According to HSE, a neutral gadolinium vacancy defect (VGd) in Gd3CuSnS7 (space group P6_3) (vs. pure elements, 24 atoms/cell) (remark: doubtful: it includes the strain energy of another functional's geometry) has a defect formation energy of 9.01 eV.
At the HSE level, neutral iron on the cobalt site (FeCo) (14-fold site) in FeCoAl (space group P3m1) (vs. pure elements, 36 atoms/cell) (remark: doubtful: it includes the strain energy of another functional's geometry) shows a defect formation energy of 0.18 eV.
According to GGA-PBEsol, neutral aluminum on the tungsten site (AlW) in Ti2WAl (space group P4/mmm) (vs. pure elements, 32 atoms/cell) has a defect formation energy of -0.55 eV.
According to PET-OMat-S (machine-learned potential), a neutral manganese vacancy defect (VMn) in Cu2MnSiS4 (space group I-42m) (vs. pure elements, 32 atoms/cell) has a defect formation energy of 1.47 eV.
According to GGA-PBEsol, a neutral Mn-on-As antisite (next to 6 Ti) in MnTi3C2As2 (space group P3m1) (32-atom cell, from the pure elements) has a defect formation energy of 3.42 eV.
At the r2SCAN+rVV10 level, neutral nickel on the silver site (NiAg) (site 1 of 2) in PtNi2Ag3O6 (space group C2/m) (vs. pure elements, 36 atoms/cell) (remark: doubtful: it includes the strain energy of another functional's geometry) shows a defect formation energy of 0.21 eV.
According to OFR2, a neutral thallium vacancy defect (VTl) in Tl2CdGeSe4 (space group I-42m) (vs. pure elements, 32 atoms/cell) (remark: doubtful: it includes the strain energy of another functional's geometry) has a defect formation energy of 1.46 eV.
At the PET-MAD-S 1.6 (machine-learned potential) level, a neutral magnesium vacancy defect (VMg) in MgPd5Te (space group P4/mmm) (vs. pure elements, 28 atoms/cell) shows a defect formation energy of 3.43 eV.
According to GGA-PBEsol, a neutral zirconium vacancy defect (VZr) in Y5Zr3N8 (space group R-3m) (vs. pure elements, 32 atoms/cell) has a defect formation energy of 6.09 eV.
At the r2SCAN-L level, neutral interstitial germanium (Ge_i) in Y2Ni4SnGe3 (space group P-4m2) (vs. pure elements, 30 atoms/cell) (remark: doubtful: it includes the strain energy of another functional's geometry) shows a defect formation energy of 2.36 eV.
According to GGA-PBEsol, neutral interstitial titanium (Ti_i) in spinel CdIn2O4 (space group Fd-3m) (vs. pure elements, 28 atoms/cell) (remark: doubtful: a label or description may not fit the structure that was computed) has a defect formation energy of 0.39 eV.
At the GGA-PBEsol level, a neutral carbon vacancy defect (VC) (site 2 of 2) in Hf5C3Si2 (space group C2/m) (vs. pure elements, 30 atoms/cell) shows a defect formation energy of 3.34 eV.
At the HSE level, a neutral Au vacancy (next to 2 Ag and 10 Au) in Au7Ag2 (space group P-31m) (27-atom cell, Au-rich) (remark: doubtful: it includes the strain energy of another functional's geometry) shows a defect formation energy of 0.69 eV.
According to r²SCAN, a neutral indium vacancy defect (VIn) (site 1 of 2) in In5Ga3Te8 (space group I4/mmm) (vs. pure elements, 32 atoms/cell) has a defect formation energy of 0.47 eV.
According to r2SCAN+D3(BJ)-ATM, a neutral magnesium vacancy defect (VMg) (site 3 of 3) in Mg5In4Ga (space group P4/mmm) (vs. pure elements, 40 atoms/cell) (remark: doubtful: it includes the strain energy of another functional's geometry) has a defect formation energy of 0.70 eV.
At the MS1 level, neutral interstitial magnesium (Mg_i) in MgMnCr4Se8 (space group F-43m) (vs. pure elements, 28 atoms/cell) (remark: doubtful: it includes the strain energy of another functional's geometry) shows a defect formation energy of 0.97 eV.
At the r2SCAN+SOC level, neutral interstitial hydrogen (H_i) in La3AlO (space group Pm-3m) (vs. pure elements, 40 atoms/cell) shows a defect formation energy of -0.23 eV.
At the r²SCAN level, neutral manganese on the lanthanum site (MnLa) in La2MnIr3Si4 (space group P-4m2) (vs. pure elements, 30 atoms/cell) shows a defect formation energy of 3.08 eV.
According to HSE, neutral interstitial nitrogen (N_i) in Ag4BiSb (space group F-43m) (vs. pure elements, 24 atoms/cell) (remark: doubtful: it includes the strain energy of another functional's geometry) has a defect formation energy of 2.62 eV.
According to GGA-PBEsol, neutral interstitial hydrogen (H_i) in BaScCuTe3 (space group Cmcm) (vs. pure elements, 36 atoms/cell) has a defect formation energy of 1.15 eV.
According to r²SCAN, neutral copper on the lanthanum site (CuLa) in La2PdCu3Ge4 (space group P-4m2) (vs. pure elements, 30 atoms/cell) has a defect formation energy of 4.84 eV.
At the WC level, neutral palladium on the silicon site (PdSi) in SrMgPdSi2 (space group I-4m2) (vs. pure elements, 25 atoms/cell) (remark: doubtful: it includes the strain energy of another functional's geometry) shows a defect formation energy of 0.24 eV.
At the HSE level, neutral platinum on the indium site (PtIn) in Pt9In2Bi (space group P4/mmm) (vs. pure elements, 24 atoms/cell) (remark: doubtful: it includes the strain energy of another functional's geometry) shows a defect formation energy of 2.81 eV.
At the SOGGA level, neutral aluminum on the tin site (AlSn) (site 3 of 4) in ZrMn6AlSn5 (space group P-6m2) (vs. pure elements, 39 atoms/cell) (remark: doubtful: it includes the strain energy of another functional's geometry) shows a defect formation energy of 0.08 eV.
At the r²SCAN level, a neutral Zn vacancy (next to 3 S and 1 Se) in Mg2Zn3S4Se (space group Cm) (30-atom cell, from the pure elements) shows a defect formation energy of 4.49 eV.
At the r²SCAN level, a neutral Ru-on-Ti antisite (site 3 of 3) in Ti3Ta2NbRu6 (space group P4mm) (24-atom cell, from the pure elements) shows a defect formation energy of 2.48 eV.
At the rVV10 level, neutral interstitial lithium (Li_i) in ZrTi2Sn2S10 (space group P3m1) (vs. pure elements, 45 atoms/cell) shows a defect formation energy of -1.87 eV.
At the HSE level, a neutral mercury vacancy defect (VHg) in Hg2NbF6 (space group P-31m) (vs. pure elements, 27 atoms/cell) (remark: doubtful: it includes the strain energy of another functional's geometry) shows a defect formation energy of 0.16 eV.
According to r²SCAN, a neutral barium vacancy defect (VBa) (site 1 of 2) in Ba3ScNb2O9 (space group P-3m1) (vs. pure elements, 30 atoms/cell) has a defect formation energy of 3.77 eV.
According to LDA, a neutral indium vacancy defect (VIn) (site 2 of 4) in In4Ga3P6As (space group Imm2) (vs. pure elements, 28 atoms/cell) (remark: doubtful: it includes the strain energy of another functional's geometry) has a defect formation energy of 4.33 eV.
According to PET-OMAD-S (machine-learned potential), neutral interstitial nitrogen (N_i) in Ir (space group C2/m) (vs. pure elements, 27 atoms/cell) has a defect formation energy of 3.32 eV.
At the r²SCAN level, a neutral tantalum vacancy defect (VTa) (next to 3 C and 3 N) in Ta5C2N3 (space group P-6m2) (vs. pure elements, 40 atoms/cell) shows a defect formation energy of 3.78 eV.